First-principles data

Within DFT-PBE, AlN (space group F-43m) is found to have a conduction-band effective mass of 0.38 mₑ.
Ca2LuTaO6 (space group P4/mmm) was studied in DFT-PBE (remark: doubtful), where its conduction-band effective mass equals 0.47 mₑ.
Ag2GaAlS4 (space group I-4) was studied in DFT-r2SCAN, where its conduction-band effective mass equals 0.21 mₑ.
Within DFT-PBE, TiYLu2O6 (space group R32) (remark: doubtful) is found to have a conduction-band effective mass of 3.44 mₑ.